At the r²SCAN on r²SCAN+rVV10 geometries level, the adsorbed product of the step O-H* + TaCl5 → O-TaCl4* + HCl on hydroxyl-covered monoclinic HfO2(001) with a bridging OH density of 7.6 × 10¹⁴ cm⁻² (coverage 0.95 per nm²) (remark: the product may have lower forms) shows a ΔE_vac (adsorbate-covered minus adsorbate-free surface) of 1.01 eV.
At the r²SCAN on r²SCAN+rVV10 geometries level, intact adsorbed SiMe3(NMe2) on Al2O3(0001) (α phase, clean surface) (coverage 0.73 per nm²) shows a ΔE_vac (adsorbate-covered minus adsorbate-free surface) of -0.67 eV.
At the r²SCAN on r²SCAN+rVV10 geometries level, reacted N2O (split into N2 (with no bond to the surface) and O (on Si)) on hydrogen-passivated Si(111) surface with one H per outermost Si atom (coverage 0.87 per nm²) (remark: other products may be lower) shows a ΔE_vac (adsorbate-covered minus adsorbate-free surface) of 0.09 eV.
According to r²SCAN on r²SCAN+rVV10 geometries, the adsorbed product of the step O-H* + WCl5 → O-WCl4* + HCl on α-cristobalite SiO2 (101) with silanol number α_OH = 4.9 nm⁻² (single silanols) (coverage 0.61 per nm²) (remark: the product may have lower forms) has a ΔE_vac (adsorbate-covered minus adsorbate-free surface) of 0.07 eV.
According to r²SCAN on r²SCAN+rVV10 geometries, the adsorbed product of the step N-H* + HfCp(NMe2)3 → N-Hf(C5H5)(NMe2)2* + HNMe2 on Si3N4(0001) (β phase, NH2: 6.0 nm⁻², NH: 6.0 nm⁻²) (coverage 0.67 per nm²) (remark: the product may have lower forms) has a ΔE_vac (adsorbate-covered minus adsorbate-free surface) of 0.06 eV.
At the r²SCAN on r²SCAN+rVV10 geometries level, reacted SiH2Cl2 (split into ClH2Si (on O) and Cl (on Ga)) on amorphous InGaZnO4 surface with OH at an areal density of 6.9 nm⁻² (coverage 0.86 per nm²) (remark: one small patch, and a learned potential made the glass; the surface is metastable, as it has a lower form; other products may be lower) shows a ΔE_vac (adsorbate-covered minus adsorbate-free surface) of 0.48 eV.